Simulation summary

compound, system, method, remark, core-level Zr 3d binding-energy shift (relative to the perfect crystal) [eV]
monoclinic ZrO₂, "Va_{Zr}–Hᵢ center, charge -3, atom: Zr with 7 O at 1.95 to 2.38 Å, 3.0 Å from the defect", HSE06 ΔSCF on r2SCAN geometries, "such values missed their lab check, which had only other elements", -0.88